V$_{2}$WTaS$_{8}$ (Pmm2, orthorhombic) by HSEsol → net magnetization 0.24 μB per atom
Ce2FeCo3P4 (C222) by optB86b-vdW → net magnetization 0.17 μB per atom
IrBaSiO$_{6}$ (P312, trigonal), [11$\bar{2}$0] axis strained uniaxially by -1% by HSE06 → net magnetization 0.33 μB per atom
GaFeMg (I4mm, tetragonal) by PBEsol (remark: not the ground state) → net magnetization 0.20 μB per atom
MoTeS$_{4}$ (P2/m, monoclinic), under biaxial strain of +3% in the (100) plane, other dimensions fixed by OFR2 → net magnetization 0.33 μB per atom
NbCoNiSi2 (F222) by HSE06 → net magnetization 0.40 μB per atom
ErRbTe$_{2}$ (R$\bar{3}$m, rhombohedral) by PBEsol → net magnetization 0.70 μB per atom
FeB (Cmcm, orthorhombic), under biaxial strain of -1.2% in the (001) plane by r2SCAN+rVV10 → net magnetization 0.93 μB per atom [expt.: unstrained FeB (FeB type, Pnma): saturation moment per atom 0.56 μB (bulk magnetic measurements)]
GaFe (Cmcm, orthorhombic) by vdW-DF-C09 (remark: not the ground state) → net magnetization 0.97 μB per atom
L10 PdMn, +3% [001] uniaxial strain, lateral dimensions fixed by r2SCAN+SOC → net magnetization 0.00 μB per atom
Al$_{4}$Co$_{3}$Sc (Im$\bar{3}$m, cubic) by PBEsol → net magnetization 0.07 μB per atom
SnCoCl$_{5}$F (P1, triclinic) by LDA → net magnetization 0.38 μB per atom